First-principles data

Task: estimate the r²SCAN result for a neutral cadmium vacancy defect (site 2 of 3) in Sn3Cd5Se8 (R-3m) (simulation box of 32 atoms).
Answer: DOS within ~0.4 eV of EF 0.213 states/eV per atom

Q: What does r2SCAN+rVV10 give for substitutional lead on the titanium site in ordered Zr0.5Ti0.5TaSi4 (Pmm2) (substituted fraction x = 1/4)?
A: The DOS within ~0.4 eV of EF is 0.351 states/eV per atom.

Task: estimate the HSE06+D3(BJ) result for a neutral selenium interstitial in ordered PtSe1.4Te0.6 (Cm) (simulation box of 45 atoms).
Answer: DOS within ~0.4 eV of EF 0.209 states/eV per atom

Q: What does r2SCAN+rVV10 give for CuNiBa6 (P-31c)?
A: The DOS within ~0.4 eV of EF is 0.928 states/eV per atom.

Task: estimate the vdW-DF2 result for ZnPt6W (P4/mmm).
Answer: DOS within ~0.4 eV of EF 0.671 states/eV per atom

Q: What does r²SCAN give for a neutral neon interstitial in InZr6Hf (P-6m2) (simulation box of 24 atoms)?
A: The DOS within ~0.4 eV of EF is 0.866 states/eV per atom.

Q: What does r²SCAN give for PtFe4 (I4/m)?
A: The DOS within ~0.4 eV of EF is 0.524 states/eV per atom, the degree of spin polarisation around EF is -51.51 % and the largest single-site spin moment (m_max) is 2.971 μB.

Q: What does r²SCAN give for substitutional copper on the platinum site (next to 4 Co and 8 Fe) in Pt3CoFe4 (C2/m) (substituted fraction x = 1/12) (remark: doubtful: the cells may differ in a second way, such as a distortion that only some of them made, so their differences needn't come from the stated change)?
A: The DOS within ~0.4 eV of EF is 0.580 states/eV per atom, the degree of spin polarisation around EF is -56.30 %, the total magnetic moment per cell is 60.78 μB and the largest single-site spin moment (m_max) is 3.286 μB.

Q: What does r²SCAN give for Mg4IrRhGe2 (P-6m2) (remark: doubtful)?
A: The DOS within ~0.4 eV of EF is 0.257 states/eV per atom.

Q: What does HSE give for substitutional bismuth on the antimony site in Cu2AgSbSe4 (I-42m) (substituted fraction x = 1/4)?
A: The DOS within ~0.4 eV of EF is 0.150 states/eV per atom.

Q: What does HSE12 give for Ti11Sb5 (C2)?
A: The DOS within ~0.4 eV of EF is 0.535 states/eV per atom.

Q: What does BEEF-vdW give for substitutional antimony on the germanium site (site 1 of 3) in Ga3AgSr2Ge4 (C222) (substituted fraction x = 1/12)?
A: The DOS within ~0.4 eV of EF is 0.328 states/eV per atom.

Task: estimate the r²SCAN result for a neutral rhodium vacancy defect (next to 4 Ga and 4 Sc) in Ga3Rh4Sc (Pmmm) (simulation box of 32 atoms).
Answer: DOS within ~0.4 eV of EF 0.336 states/eV per atom

Task: estimate the HSE result for substitutional tin on the silicon site in Mo4W2C5Si (P3m1) (substituted fraction x = 1/4).
Answer: DOS within ~0.4 eV of EF 0.291 states/eV per atom

Q: What does DFT-LDA give for a neutral copper vacancy defect in Cu2Au4Sr3 (C2/m) (simulation box of 27 atoms)?
A: The DOS within ~0.4 eV of EF is 0.383 states/eV per atom.

Q: What does r²SCAN give for AlZr6C4 (P21/m)?
A: The DOS within ~0.4 eV of EF is 0.339 states/eV per atom.

Q: What does GGA-PBEsol give for a neutral germanium vacancy defect (site 2 of 2) in Mg2Ge (P31m) (simulation box of 27 atoms)?
A: The DOS within ~0.4 eV of EF is 0.296 states/eV per atom.

Task: estimate the r2SCAN+SOC result for Pt2Au19Cu14 (P-1) (middle pair).
Answer: DOS within ~0.4 eV of EF 0.306 states/eV per atom

Task: estimate the r²SCAN result for a neutral phosphorus interstitial in WP2 (C2/m) (simulation box of 36 atoms).
Answer: DOS within ~0.4 eV of EF 0.289 states/eV per atom

Task: estimate the r2SCAN-L result for a neutral nitrogen interstitial in InAgMg14 (P4/mmm) (simulation box of 32 atoms).
Answer: DOS within ~0.4 eV of EF 0.402 states/eV per atom

Q: What does r²SCAN give for Y8C3NS4 (R-3m)?
A: The DOS within ~0.4 eV of EF is 0.144 states/eV per atom.

Task: estimate the GGA-PBEsol result for a neutral lanthanum interstitial in In12La3Ca (P4/mmm) (simulation box of 32 atoms) (remark: doubtful: a label or description may not fit the structure that was computed).
Answer: DOS within ~0.4 eV of EF 0.508 states/eV per atom

Q: What does HSE give for substitutional gallium on the indium site in InLa2SrN (P2/m) (substituted fraction x = 1/6)?
A: The DOS within ~0.4 eV of EF is 0.386 states/eV per atom.

Q: What does HSE give for substitutional chlorine on the selenium site (site 2 of 3) in Y6AsSe5 (C2/m) (substituted fraction x = 1/15)?
A: The DOS within ~0.4 eV of EF is 0.404 states/eV per atom.